Computed values

At the r2SCAN+U level, RbGdFeO3 (P21/m) shows a Rb 4p electron count per atom (filled states) of 6.0, a rubidium 4p band centre (filled states only, valence band top at zero) of -11.40 eV, a Gd 5d electron count per atom (filled states) of 1.3, a gadolinium 5d band centre (filled states only, valence band top at zero) of -3.78 eV, a Gd 4f electron count per atom (filled states) of 7.1 and a gadolinium 4f band centre (filled states only, valence band top at zero) of -3.71 eV.
At the r2SCAN+rVV10 level, C16H17NO3S (No. 2) shows a N 2p electron count per atom (filled states) of 3.5, a nitrogen 2p band centre (filled states only, valence band top at zero) of -6.21 eV, a S 3p electron count per atom (filled states) of 4.0 and a sulfur 3p band centre (filled states only, valence band top at zero) of -2.28 eV.
According to r2SCAN meta-GGA, LaY2MgO (No. 123) has a La 5d electron count per atom (filled states) of 2.5, a DOS-weighted average of E − EF over occupied La 5d states of -1.25 eV, a La 4f electron count per atom (filled states) of 0.1, a DOS-weighted average of E − EF over occupied La 4f states of -2.11 eV, an Y 4d electron count per atom (filled states) of 2.0 and a DOS-weighted average of E − EF over occupied Y 4d states of -1.34 eV.
At the r2SCAN meta-GGA level, In3Sn3Bi (P-1) shows a Sn 5p electron count per atom (filled states) of 2.4, a DOS-weighted average of E − EF over occupied Sn 5p states of -2.86 eV, a Bi 6s electron count per atom (filled states) of 1.8, a DOS-weighted average of E − EF over occupied Bi 6s states of -10.85 eV, a Bi 6p electron count per atom (filled states) of 3.1 and a DOS-weighted average of E − EF over occupied Bi 6p states of -2.88 eV.
At the r2SCAN meta-GGA level, Ba2AgPtO6 (No. 87) shows an O 2p electron count per atom (filled states) of 5.0 and a DOS-weighted average of E − EF over occupied O 2p states of -2.64 eV.
According to r2SCAN meta-GGA, Hf2CoRh (No. 225) has a Hf 5d electron count per atom (filled states) of 3.0, a DOS-weighted average of E − EF over occupied Hf 5d states of -2.91 eV, a Co 3d electron count per atom (filled states) of 7.8, a DOS-weighted average of E − EF over occupied Co 3d states of -2.58 eV, a Rh 4d electron count per atom (filled states) of 8.2 and a DOS-weighted average of E − EF over occupied Rh 4d states of -3.64 eV.
According to r2SCAN meta-GGA, NiPd2Sn4 (No. 12) has a Sn 5p electron count per atom (filled states) of 2.5 and a DOS-weighted average of E − EF over occupied Sn 5p states of -3.19 eV.
According to r2SCAN meta-GGA, Fe5SiC (No. 36) has a Fe 3d electron count per atom (filled states) of 6.7, a DOS-weighted average of E − EF over occupied Fe 3d states of -2.98 eV, a Si 3p electron count per atom (filled states) of 3.3, a DOS-weighted average of E − EF over occupied Si 3p states of -4.85 eV, a C 2p electron count per atom (filled states) of 3.5 and a DOS-weighted average of E − EF over occupied C 2p states of -5.61 eV.
At the r2SCAN meta-GGA level, Sc2PdZn (No. 123) shows a Sc 3d electron count per atom (filled states) of 1.9, a DOS-weighted average of E − EF over occupied Sc 3d states of -1.92 eV, a Pd 4d electron count per atom (filled states) of 9.3, a DOS-weighted average of E − EF over occupied Pd 4d states of -3.65 eV, a Zn 3d electron count per atom (filled states) of 9.9 and a DOS-weighted average of E − EF over occupied Zn 3d states of -7.26 eV.
According to r2SCAN meta-GGA, YNi2In2 (No. 129) has an Y 4d electron count per atom (filled states) of 2.0, a DOS-weighted average of E − EF over occupied Y 4d states of -2.20 eV, a Ni 3d electron count per atom (filled states) of 8.9, a DOS-weighted average of E − EF over occupied Ni 3d states of -1.61 eV, an In 5s electron count per atom (filled states) of 1.2 and a DOS-weighted average of E − EF over occupied In 5s states of -6.05 eV.
According to r2SCAN meta-GGA, ScTiFeCo (No. 216) has a Co 3d electron count per atom (filled states) of 7.9 and a DOS-weighted average of E − EF over occupied Co 3d states of -2.02 eV.
At the r2SCAN meta-GGA level, Ca4Zn2In (No. 166) shows a Zn 3d electron count per atom (filled states) of 10, a DOS-weighted average of E − EF over occupied Zn 3d states of -7.38 eV, an In 5s electron count per atom (filled states) of 1.7, a DOS-weighted average of E − EF over occupied In 5s states of -5.37 eV, an In 5p electron count per atom (filled states) of 3.7 and a DOS-weighted average of E − EF over occupied In 5p states of -1.53 eV.
At the r2SCAN meta-GGA level, ZrNi9Sb2 (No. 123) shows a Zr 4d electron count per atom (filled states) of 3.2, a DOS-weighted average of E − EF over occupied Zr 4d states of -3.30 eV, a Ni 3d electron count per atom (filled states) of 8.9, a DOS-weighted average of E − EF over occupied Ni 3d states of -2.11 eV, a Sb 5s electron count per atom (filled states) of 1.6 and a DOS-weighted average of E − EF over occupied Sb 5s states of -11.14 eV.
At the r2SCAN+rVV10 level, Sc2Te3 (No. 2) shows a Sc 3d electron count per atom (filled states) of 1.7, a scandium 3d band centre (filled states only, valence band top at zero) of -2.56 eV, a Te 5s electron count per atom (filled states) of 1.8, a tellurium 5s band centre (filled states only, valence band top at zero) of -11.03 eV, a Te 5p electron count per atom (filled states) of 4.6 and a tellurium 5p band centre (filled states only, valence band top at zero) of -2.61 eV.
According to r2SCAN meta-GGA, Mn3Pd4Cu (No. 69) has a Mn 3d electron count per atom (filled states) of 5.4, a DOS-weighted average of E − EF over occupied Mn 3d states of -3.26 eV, a Pd 4d electron count per atom (filled states) of 9.4, a DOS-weighted average of E − EF over occupied Pd 4d states of -3.11 eV, a Cu 3d electron count per atom (filled states) of 9.8 and a DOS-weighted average of E − EF over occupied Cu 3d states of -2.29 eV.
At the r2SCAN meta-GGA level, CaZn2Ga4 (No. 12) shows a Zn 3d electron count per atom (filled states) of 10, a DOS-weighted average of E − EF over occupied Zn 3d states of -7.74 eV, a Ga 4s electron count per atom (filled states) of 1.2, a DOS-weighted average of E − EF over occupied Ga 4s states of -6.58 eV, a Ga 4p electron count per atom (filled states) of 2.5 and a DOS-weighted average of E − EF over occupied Ga 4p states of -3.39 eV.
At the r2SCAN meta-GGA level, Ti4ZnC2 (No. 63) shows a Ti 3d electron count per atom (filled states) of 2.9, a DOS-weighted average of E − EF over occupied Ti 3d states of -1.97 eV, a Zn 3d electron count per atom (filled states) of 9.9, a DOS-weighted average of E − EF over occupied Zn 3d states of -7.25 eV, a C 2p electron count per atom (filled states) of 3.4 and a DOS-weighted average of E − EF over occupied C 2p states of -3.17 eV.
According to r2SCAN meta-GGA, Rb2Ag(CO3)2 (C2/m) has an O 2p electron count per atom (filled states) of 4.8 and an oxygen 2p band centre (filled states only, valence band top at zero) of -3.62 eV.
At the r2SCAN meta-GGA level, Sc10Al3Sb3 (P-62m) shows a Sb 5p electron count per atom (filled states) of 3.9 and a DOS-weighted average of E − EF over occupied Sb 5p states of -3.40 eV.
According to r2SCAN meta-GGA, RhZnGa2 (No. 63) has a Ga 4p electron count per atom (filled states) of 2.3 and a DOS-weighted average of E − EF over occupied Ga 4p states of -3.97 eV.
According to r2SCAN meta-GGA, Ba2Mg4GaGe3 (P-4m2) has a Ba 5p electron count per atom (filled states) of 6.0, a DOS-weighted average of E − EF over occupied Ba 5p states of -13.45 eV, a Ga 4s electron count per atom (filled states) of 1.6, a DOS-weighted average of E − EF over occupied Ga 4s states of -5.57 eV, a Ga 4p electron count per atom (filled states) of 2.8 and a DOS-weighted average of E − EF over occupied Ga 4p states of -1.70 eV.
At the r2SCAN+U+rVV10 level, Cs2KFeCl6 (No. 225) shows a Cl 3p electron count per atom (filled states) of 5.7 and a chlorine 3p band centre (filled states only, valence band top at zero) of -1.15 eV.
According to r2SCAN+rVV10, KAgBiCl5 (No. 15) has a K 3p electron count per atom (filled states) of 6.0, a potassium 3p band centre (filled states only, valence band top at zero) of -12.23 eV, an Ag 4d electron count per atom (filled states) of 9.9, a silver 4d band centre (filled states only, valence band top at zero) of -1.57 eV, a Bi 6s electron count per atom (filled states) of 2.0 and a bismuth 6s band centre (filled states only, valence band top at zero) of -9.39 eV.
At the r2SCAN meta-GGA level, La6Co3Ag (No. 11) shows a La 5d electron count per atom (filled states) of 2.3, a DOS-weighted average of E − EF over occupied La 5d states of -1.59 eV, a La 4f electron count per atom (filled states) of 0.2, a DOS-weighted average of E − EF over occupied La 4f states of -1.36 eV, a Co 3d electron count per atom (filled states) of 8.0 and a DOS-weighted average of E − EF over occupied Co 3d states of -1.53 eV.